DFT results

HSE06 run on monoclinic hafnium dioxide, defect pair of a niobium dopant on a hafnium site and a barium dopant on a hafnium site, ground-state structure at each charge state q (remark: the pair may not be bound; the supercell may bias an open shell's anisotropy; not checked against measurements) finished: rate of change of the formation energy with equibiaxial tensile strain in (001), charge -3, Fermi level at the top of the valence band = -509 meV/%, rate of change of formation energy with axial tensile strain, stress applied along [100] only, charge -3, electron chemical potential at the valence band maximum = -243 meV/%